DFT results

[r²SCAN] HfTi8 (space group I4/mmm): L* (CIELAB colour) = 76, CIE 1976 a* coordinate = 3, colour coordinate b* = 1, chroma (C*_ab) = 3
[r²SCAN] ScCuZn2 (space group F-43m): L* (CIELAB colour) = 74, CIE 1976 a* coordinate = 12, colour coordinate b* = 12, chroma (C*_ab) = 17